{"compound": "VW3Cr2B4", "space_group": "No. 5", "system": "neutral tungsten vacancy defect (site 1 of 2), periodic cell with 30 atoms", "method": "HSE12s", "density of states within about 0.4 eV of the Fermi level [states/eV per atom]": 0.277}
{"compound": "VCo3", "space_group": "Pm-3m", "method": "BEEF-vdW", "density of states within about 0.4 eV of the Fermi level [states/eV per atom]": 1.000}
{"compound": "ordered CoGe0.625Si0.375", "space_group": "No. 146", "system": "neutral cobalt on the germanium site (site 3 of 3), periodic cell with 32 atoms", "method": "DFT (PBEsol)", "density of states within about 0.4 eV of the Fermi level [states/eV per atom]": 0.687, "spin polarisation near the Fermi level [%]": -24.34, "net spin moment of the cell [μB]": 4.799, "largest spin moment on one atom [μB]": 1.754}
{"compound": "Cu3AsS3Se", "space_group": "No. 8", "system": "substitutional silver impurity at the copper site (site 1 of 2), 1 out of 12", "method": "HSE06 hybrid DFT", "density of states within about 0.4 eV of the Fermi level [states/eV per atom]": 0.005}
{"compound": "Mg2LaAg", "space_group": "No. 216", "system": "neutral magnesium on the lanthanum site, periodic cell with 64 atoms", "method": "r²SCAN+SOC", "density of states within about 0.4 eV of the Fermi level [states/eV per atom]": 0.633}
{"compound": "Nb3FeNi", "space_group": "No. 69", "method": "r2SCAN meta-GGA", "density of states within about 0.4 eV of the Fermi level [states/eV per atom]": 1.091}
{"compound": "ordered W0.5Mo0.5S0.5Te1.5", "space_group": "No. 6", "method": "r²SCAN+SOC", "density of states within about 0.4 eV of the Fermi level [states/eV per atom]": 0.283}
{"compound": "Mn4AuC2As", "space_group": "No. 187", "system": "substitutional titanium impurity at the manganese site (site 1 of 2), 1 out of 16", "method": "DFT (PBEsol)", "density of states within about 0.4 eV of the Fermi level [states/eV per atom]": 0.573, "spin polarisation near the Fermi level [%]": -17.38, "net spin moment of the cell [μB]": 30.32, "largest spin moment on one atom [μB]": 2.178}